Relaxed structures from a DFT study of interstitial Be at the perfect basal screw dislocation in GaN (P63mc)

They can include metastable forms and reference structures, such as a clean host or a free molecule. Learned potentials proposed many of the starting structures, and made any amorphous part.

The defect in the dipole's cell (BeGa288N288, charge +1, net moment 1 μB), relaxed in r2SCAN:
577
Lattice="16.6421 -15.5336 1.5917 16.5744 15.5336 -1.592 0 0 12.7345" pbc="T T T"
N 23.266 7.467 -0.73
Ga 10.378 8.047 -0.598
Ga 21.429 8.114 -0.553
N 21.412 4.914 -0.482
N 12.219 7.426 -0.46
N 21.439 10.059 -0.509
Ga 12.22 5.48 -0.42
Ga 17.728 5.516 -0.371
N 17.741 7.462 -0.432
Ga 15.9 8.089 -0.403
N 15.912 10.036 -0.382
Ga 12.232 10.643 -0.446
Ga 17.745 10.687 -0.394
N 15.899 4.86 -0.341
N 17.749 12.635 -0.306
Ga 15.913 13.266 -0.259
N 12.2 2.253 -0.209
N 17.712 2.273 -0.224
Ga 15.876 2.912 -0.197
Ga 17.723 0.325 0.013
N 15.909 -0.326 0.08
Ga 12.234 0.309 0.151
N 3.863 2.281 0.227
Ga 29.762 2.915 0.244
Ga 15.925 -2.276 0.268
N 12.246 -2.921 0.368
Ga 21.476 -2.267 0.403
N 10.428 -0.327 0.36
N 26.011 2.248 0.429
Ga 10.414 -2.269 0.517
N 10.405 -5.49 0.639
Ga 7.606 2.902 0.572
N 7.609 4.851 0.631
Ga 26.051 5.527 0.616
Ga 23.325 -4.828 0.743
N 23.326 -2.841 0.818
Ga 24.211 2.958 0.842
Ga 24.201 8.106 0.847
Ga 6.703 -4.833 0.92
N 24.215 4.894 0.882
N 27.04 -5.544 0.993
N 6.694 -2.883 0.956
Ga 9.442 5.474 0.978
N 9.434 7.426 0.981
Ga 27.059 -2.321 1.147
Ga 20.483 5.545 1.116
N 20.499 7.483 1.052
Ga 13.142 8.067 1.139
N 13.155 10.013 1.148
Ga 20.508 10.692 1.102
Ga 4.86 -2.262 1.177
N 9.391 2.243 1.235
N 20.456 2.289 1.242
N 13.145 4.846 1.192
N 18.655 4.88 1.221
Ga 14.976 5.496 1.24
N 14.983 7.443 1.188
Ga 18.658 8.108 1.154
N 18.669 10.053 1.187
Ga 14.987 10.669 1.212
N 28.891 -2.941 1.264
N 27.14 -0.365 1.292
Ga 6.646 0.356 1.326
Ga 18.622 2.933 1.342
N 14.993 12.618 1.314
Ga 18.668 13.274 1.294
N 4.843 -0.313 1.405
N 14.961 2.262 1.411
Ga 13.126 2.901 1.373
N 32.553 -0.319 1.524
Ga 1.161 0.333 1.519
Ga 20.429 0.345 1.546
Ga 28.938 0.306 1.487
N 18.638 -0.322 1.632
Ga 14.983 0.314 1.658
N 15.018 -13.262 1.763
Ga 18.682 -12.607 1.778
N 13.167 -0.331 1.757
N 28.815 2.257 1.824
N 18.695 -10.656 1.931
Ga 15.016 -10.032 1.94
N 15.007 -2.916 1.877
Ga 13.168 -2.278 1.933
Ga 18.688 -2.275 1.873
Ga 9.444 0.315 1.945
Ga 4.795 2.931 1.858
N 13.177 -10.673 2.008
Ga 20.533 -10.017 2.015
N 15.007 -8.083 1.997
Ga 18.694 -7.439 2.016
N 18.701 -5.487 1.992
Ga 15.008 -4.865 1.981
N 20.535 -2.892 1.999
N 6.59 2.246 2.04
Ga 27.004 2.967 1.978
N 20.535 -8.067 2.109
Ga 13.168 -7.448 2.062
N 13.17 -5.501 2.065
Ga 20.54 -4.851 2.079
N 9.465 -8.067 2.224
Ga 9.475 -4.85 2.245
N 9.465 -2.903 2.151
N 26.988 4.885 2.177
Ga 6.662 5.487 2.215
Ga 24.239 -7.463 2.339
N 24.252 -5.505 2.343
N 7.635 -5.48 2.488
Ga 24.338 -2.309 2.482
Ga 7.644 -2.25 2.538
Ga 23.121 0.471 2.531
N 23.211 2.39 2.504
Ga 23.271 5.515 2.497
N 23.269 7.462 2.456
Ga 26.11 -4.929 2.575
N 10.386 4.84 2.607
Ga 10.377 8.046 2.59
Ga 21.432 8.112 2.631
N 26.137 -3.004 2.689
N 21.417 4.913 2.701
N 12.219 7.428 2.724
N 21.44 10.057 2.675
Ga 12.235 10.632 2.741
N 3.929 -2.893 2.768
N 7.692 -0.309 2.758
Ga 26.324 0.426 2.796
Ga 10.373 2.897 2.825
Ga 21.374 2.982 2.782
N 15.899 4.86 2.842
Ga 12.22 5.481 2.764
Ga 17.727 5.517 2.81
N 17.74 7.462 2.751
Ga 15.899 8.089 2.779
N 15.909 10.037 2.8
Ga 17.744 10.686 2.789
Ga 29.8 -2.284 2.887
N 17.745 12.634 2.877
Ga 15.908 13.263 2.922
N 24.637 -0.462 3.019
Ga 3.907 0.346 3.048
N 12.201 2.253 2.975
N 17.71 2.274 2.958
Ga 15.874 2.913 2.985
N 2.087 -0.312 3.08
N 29.778 -0.335 3.103
Ga 31.607 0.316 3.134
N 21.449 -0.298 3.173
Ga 17.713 0.328 3.197
N 15.905 -0.327 3.266
Ga 12.235 0.309 3.336
N 17.76 -13.255 3.35
Ga 15.927 -12.62 3.374
N 3.862 2.281 3.411
Ga 29.727 2.887 3.443
N 15.932 -10.67 3.524
Ga 17.77 -10.025 3.529
N 17.764 -2.909 3.474
Ga 15.922 -2.277 3.452
N 10.429 -0.327 3.545
N 21.461 -10.652 3.61
Ga 12.259 -10.029 3.622
N 17.769 -8.074 3.602
Ga 15.927 -7.449 3.591
N 15.932 -5.498 3.578
Ga 17.769 -4.861 3.572
N 12.246 -2.924 3.553
Ga 21.497 -2.264 3.583
N 26.043 2.267 3.569
N 12.24 -8.084 3.663
Ga 21.464 -7.448 3.719
N 21.472 -5.493 3.691
Ga 12.244 -4.869 3.662
Ga 10.414 -2.269 3.701
Ga 10.4 -7.446 3.808
N 10.404 -5.497 3.826
Ga 7.606 2.902 3.756
N 7.61 4.851 3.816
Ga 26.055 5.488 3.82
N 23.303 -8.092 3.91
Ga 23.313 -4.883 3.923
N 23.307 -2.927 4.003
Ga 24.23 2.924 4.018
Ga 24.206 8.099 4.03
Ga 6.704 -4.835 4.104
N 6.694 -2.885 4.14
N 24.21 4.865 4.075
N 27.037 -5.542 4.185
Ga 9.443 5.473 4.163
N 9.436 7.424 4.168
N 20.498 7.482 4.235
Ga 27.073 -2.359 4.309
Ga 20.482 5.546 4.294
Ga 13.143 8.066 4.325
Ga 18.657 8.108 4.336
N 13.156 10.011 4.337
Ga 20.508 10.692 4.285
Ga 4.86 -2.262 4.359
N 26.992 -0.417 4.432
N 9.391 2.242 4.419
N 20.453 2.295 4.415
N 13.146 4.846 4.376
N 18.654 4.881 4.404
Ga 14.977 5.496 4.424
N 14.984 7.443 4.372
N 18.669 10.053 4.369
Ga 14.988 10.667 4.397
N 28.898 -2.955 4.454
Be 25.34 -0.404 4.509
Ga 6.646 0.355 4.509
Ga 18.616 2.937 4.521
N 14.995 12.616 4.499
Ga 18.667 13.274 4.475
N 4.843 -0.314 4.588
N 14.963 2.262 4.595
Ga 13.127 2.901 4.557
N 32.544 -0.322 4.695
Ga 1.153 0.331 4.696
Ga 28.777 0.268 4.727
Ga 20.433 0.357 4.689
N 18.653 -0.321 4.802
Ga 14.985 0.315 4.845
N 13.168 -0.331 4.942
N 14.993 -13.268 4.95
Ga 18.68 -12.609 4.962
N 28.779 2.223 5.028
Ga 4.795 2.93 5.042
N 18.694 -10.659 5.115
Ga 15.003 -10.042 5.128
N 15.005 -2.917 5.062
Ga 13.167 -2.279 5.117
Ga 18.689 -2.276 5.052
Ga 9.444 0.315 5.128
N 13.162 -10.694 5.198
Ga 20.531 -10.021 5.201
N 15.002 -8.09 5.183
Ga 18.692 -7.441 5.2
N 18.699 -5.488 5.176
Ga 15.006 -4.867 5.166
N 20.535 -2.894 5.174
N 6.59 2.245 5.224
Ga 26.944 2.817 5.225
N 20.532 -8.072 5.296
Ga 13.163 -7.456 5.252
N 13.169 -5.507 5.251
Ga 20.538 -4.857 5.258
N 9.465 -2.904 5.335
N 9.466 -8.094 5.414
Ga 9.475 -4.851 5.428
N 26.962 4.794 5.385
Ga 6.662 5.486 5.4
Ga 24.243 -7.465 5.529
N 24.256 -5.504 5.538
N 23.266 7.463 5.637
N 7.637 -5.485 5.671
Ga 24.282 -2.43 5.667
Ga 7.644 -2.251 5.721
N 23.186 2.328 5.682
Ga 23.262 5.521 5.675
Ga 26.119 -4.919 5.775
N 24.508 -0.499 5.812
N 10.387 4.839 5.791
Ga 10.378 8.048 5.777
Ga 21.43 8.113 5.813
N 26.137 -2.976 5.901
N 7.692 -0.31 5.941
Ga 22.987 0.48 5.929
N 21.412 4.911 5.883
Ga 12.22 5.48 5.948
N 12.219 7.427 5.909
N 17.741 7.462 5.935
N 21.439 10.058 5.858
Ga 12.234 10.639 5.928
N 3.928 -2.893 5.95
Ga 10.373 2.896 6.009
Ga 21.348 2.99 5.964
N 15.901 4.859 6.026
Ga 17.729 5.517 5.995
Ga 15.9 8.089 5.964
N 15.911 10.036 5.984
Ga 17.745 10.687 5.972
Ga 29.802 -2.292 6.076
N 17.717 2.273 6.141
N 17.748 12.634 6.06
Ga 15.912 13.266 6.104
Ga 3.907 0.346 6.229
N 12.201 2.253 6.159
Ga 15.878 2.912 6.169
N 2.086 -0.312 6.256
N 29.78 -0.343 6.266
Ga 31.607 0.316 6.298
N 15.918 -0.325 6.449
N 21.378 -0.323 6.364
Ga 17.733 0.327 6.382
N 17.754 -13.257 6.532
Ga 12.234 0.309 6.52
Ga 15.921 -12.623 6.552
Ga 15.924 -2.276 6.635
N 3.861 2.28 6.594
Ga 29.728 2.899 6.613
N 15.931 -10.673 6.705
Ga 17.768 -10.026 6.711
N 12.244 -2.924 6.736
N 17.768 -2.905 6.657
N 10.428 -0.327 6.728
N 21.461 -10.653 6.795
Ga 12.226 -10.061 6.809
N 12.227 -8.105 6.847
N 17.768 -8.076 6.786
Ga 15.926 -7.45 6.772
N 15.933 -5.499 6.76
Ga 12.242 -4.869 6.845
Ga 17.769 -4.859 6.756
Ga 21.471 -2.292 6.775
Ga 21.463 -7.448 6.903
N 21.468 -5.491 6.876
Ga 10.413 -2.269 6.885
N 25.935 2.245 6.887
Ga 7.607 2.902 6.94
Ga 10.396 -7.449 6.991
N 10.403 -5.5 7.008
Ga 25.683 0.317 7.041
N 7.61 4.851 7
Ga 26.041 5.488 6.994
N 23.302 -8.092 7.096
Ga 23.309 -4.891 7.124
N 23.284 -2.928 7.203
Ga 24.201 8.099 7.215
Ga 6.704 -4.837 7.286
N 6.694 -2.886 7.323
Ga 24.155 2.956 7.257
N 24.183 4.879 7.259
Ga 9.444 5.473 7.347
N 27.039 -5.54 7.377
N 9.437 7.423 7.352
N 20.5 7.482 7.418
Ga 4.86 -2.263 7.542
Ga 20.482 5.546 7.484
Ga 13.143 8.067 7.509
Ga 18.658 8.108 7.52
N 13.159 10.013 7.519
Ga 20.508 10.692 7.468
N 28.897 -2.95 7.643
Ga 27.078 -2.305 7.554
N 9.391 2.242 7.603
N 20.462 2.296 7.607
N 13.146 4.846 7.56
N 18.656 4.88 7.588
Ga 14.977 5.496 7.608
N 14.984 7.443 7.555
N 18.67 10.052 7.552
Ga 14.991 10.669 7.581
Ga 6.646 0.355 7.691
Ga 13.127 2.901 7.74
Ga 18.619 2.935 7.709
N 15.002 12.617 7.683
Ga 18.669 13.274 7.658
N 4.843 -0.314 7.769
N 14.963 2.262 7.777
N 27.157 -0.388 7.941
N 32.549 -0.318 7.866
Ga 1.158 0.333 7.872
Ga 28.903 0.319 7.9
Ga 20.452 0.364 7.925
N 18.665 -0.316 7.996
Ga 14.985 0.314 8.024
N 14.99 -13.268 8.13
Ga 18.68 -12.608 8.142
N 13.169 -0.331 8.123
N 15.006 -2.918 8.244
Ga 18.685 -2.272 8.241
N 28.799 2.268 8.208
Ga 4.795 2.932 8.224
N 18.695 -10.658 8.297
Ga 15.004 -10.037 8.306
Ga 15.005 -4.868 8.348
Ga 13.168 -2.279 8.3
Ga 9.443 0.315 8.312
N 13.165 -10.686 8.376
Ga 20.532 -10.019 8.385
N 15.001 -8.087 8.365
Ga 13.16 -7.459 8.428
Ga 18.693 -7.44 8.383
N 13.168 -5.509 8.431
N 18.698 -5.487 8.36
Ga 20.536 -4.854 8.448
N 20.527 -2.89 8.368
N 6.59 2.245 8.407
Ga 26.97 2.911 8.42
N 20.533 -8.068 8.482
N 9.464 -2.905 8.518
N 9.46 -8.095 8.594
Ga 9.473 -4.852 8.611
N 26.973 4.852 8.562
Ga 6.662 5.488 8.584
Ga 24.244 -7.466 8.715
N 24.259 -5.51 8.721
N 24.59 -0.352 8.698
Ga 24.325 -2.284 8.791
N 23.266 7.465 8.825
N 7.635 -5.485 8.855
Ga 7.643 -2.25 8.905
N 23.175 2.335 8.911
Ga 23.259 5.523 8.876
Ga 26.109 -4.905 8.957
N 10.387 4.839 8.975
Ga 10.377 8.053 8.959
Ga 21.429 8.114 8.999
N 21.439 10.059 9.042
N 26.125 -2.969 9.094
N 3.93 -2.893 9.133
N 7.691 -0.31 9.125
N 21.41 4.913 9.072
Ga 12.22 5.482 9.132
N 12.218 7.429 9.093
N 17.742 7.461 9.118
Ga 15.9 8.089 9.147
Ga 12.235 10.641 9.108
Ga 10.373 2.897 9.193
Ga 21.353 2.986 9.17
N 15.9 4.86 9.209
Ga 17.728 5.517 9.179
N 15.913 10.035 9.167
Ga 17.747 10.686 9.156
N 17.753 12.633 9.243
Ga 29.812 -2.28 9.257
Ga 23.103 0.481 9.326
N 12.201 2.253 9.342
N 17.712 2.275 9.323
Ga 15.919 13.265 9.289
N 2.089 -0.31 9.437
Ga 3.909 0.347 9.411
Ga 15.875 2.913 9.352
N 29.842 -0.33 9.46
Ga 31.65 0.323 9.489
N 15.909 -0.326 9.629
N 21.424 -0.308 9.562
Ga 17.721 0.328 9.564
Ga 26.153 0.282 9.639
N 17.758 -13.255 9.713
Ga 15.925 -12.618 9.729
Ga 12.235 0.309 9.702
N 17.764 -2.907 9.841
Ga 15.923 -2.276 9.819
N 3.862 2.281 9.776
Ga 29.751 2.913 9.797
N 15.932 -10.669 9.885
Ga 17.769 -10.024 9.893
N 15.932 -5.497 9.943
Ga 17.769 -4.859 9.94
N 12.245 -2.924 9.919
N 10.428 -0.327 9.911
N 21.462 -10.652 9.978
Ga 12.242 -10.04 9.988
N 12.233 -8.091 10.03
N 17.769 -8.074 9.968
Ga 15.927 -7.447 9.954
Ga 12.243 -4.87 10.027
Ga 21.489 -2.278 9.957
N 26.013 2.239 10.017
Ga 21.47 -7.438 10.086
N 21.482 -5.48 10.057
Ga 10.414 -2.269 10.067
Ga 7.606 2.901 10.123
Ga 10.396 -7.448 10.171
N 10.402 -5.499 10.19
N 7.609 4.849 10.182
Ga 26.046 5.508 10.181
N 23.303 -8.092 10.281
Ga 23.323 -4.844 10.285
N 23.316 -2.874 10.331
Ga 24.206 2.925 10.449
N 24.206 4.868 10.442
Ga 24.202 8.107 10.399
Ga 6.703 -4.835 10.47
N 6.694 -2.885 10.506
Ga 9.44 5.476 10.528
N 9.431 7.427 10.532
N 27.038 -5.535 10.556
N 20.498 7.484 10.603
Ga 4.859 -2.262 10.726
Ga 27.073 -2.321 10.733
N 13.146 4.846 10.742
Ga 20.479 5.547 10.67
N 14.984 7.444 10.738
Ga 13.143 8.069 10.691
Ga 18.657 8.109 10.705
N 13.159 10.015 10.702
N 18.67 10.053 10.737
Ga 20.508 10.693 10.653
N 28.901 -2.946 10.821
N 9.391 2.242 10.786
N 20.447 2.292 10.792
N 18.652 4.881 10.772
Ga 14.977 5.496 10.792
Ga 14.992 10.667 10.764
Ga 18.669 13.275 10.845
Ga 6.645 0.355 10.876
Ga 13.128 2.901 10.923
Ga 18.615 2.935 10.894
N 15.006 12.615 10.865
N 27.17 -0.388 11.049
N 4.841 -0.313 10.954
N 14.963 2.262 10.961
N 32.573 -0.319 11.058
Ga 1.175 0.335 11.06
Ga 28.94 0.312 11.079
Ga 20.437 0.356 11.102
N 18.644 -0.32 11.168
Ga 14.985 0.314 11.208
N 15.01 -13.261 11.314
Ga 18.683 -12.606 11.324
N 13.168 -0.33 11.307
N 15.006 -2.916 11.428
Ga 18.691 -2.273 11.42
N 28.826 2.263 11.388
Ga 4.794 2.932 11.408
N 18.697 -10.655 11.479
Ga 15.012 -10.032 11.489
N 15.005 -8.083 11.548
N 18.701 -5.488 11.543
Ga 15.007 -4.865 11.532
N 20.536 -2.901 11.542
Ga 13.168 -2.278 11.483
Ga 9.443 0.315 11.495
N 13.173 -10.674 11.559
Ga 20.534 -10.014 11.567
Ga 13.165 -7.451 11.612
Ga 18.695 -7.439 11.566
N 13.17 -5.503 11.615
Ga 20.541 -4.856 11.627
N 6.589 2.245 11.591
Ga 26.997 2.912 11.574
N 20.537 -8.062 11.664
N 9.465 -2.902 11.701
N 26.985 4.857 11.738
N 9.462 -8.08 11.78
Ga 9.474 -4.848 11.794
Ga 6.661 5.488 11.764
Ga 24.238 -7.45 11.895
N 24.249 -5.487 11.899
N 24.477 -0.377 11.873
N 7.636 -5.479 12.039
Ga 24.308 -2.263 11.968
Ga 23.262 5.523 12.048
Ga 26.105 -4.902 12.135
Ga 7.643 -2.25 12.088
N 23.176 2.34 12.07
N 10.386 4.84 12.157
N 26.115 -2.968 12.266
N 3.93 -2.892 12.318
N 7.691 -0.309 12.308
Ga 21.365 2.981 12.339
Ga 29.817 -2.289 12.437
Ga 10.372 2.897 12.376
N 2.088 -0.31 12.631
N 29.863 -0.34 12.636
Ga 3.909 0.347 12.599
Ga 26.11 0.301 12.56
N 21.327 -0.332 12.708
Ga 31.666 0.323 12.673
Ga 23.067 0.475 12.661
N 17.766 -13.253 12.897
Ga 15.936 -12.614 12.916
N 17.769 -2.906 13.023
N 15.936 -10.666 13.069
Ga 17.774 -10.023 13.077
Ga 15.93 -7.445 13.139
N 15.934 -5.496 13.127
Ga 17.772 -4.858 13.122
N 21.461 -10.652 13.16
Ga 12.251 -10.031 13.171
N 12.237 -8.084 13.213
N 17.771 -8.073 13.152
N 21.486 -5.471 13.244
Ga 12.245 -4.865 13.211
Ga 21.471 -7.432 13.271
Ga 10.401 -7.436 13.353
N 23.302 -8.091 13.459
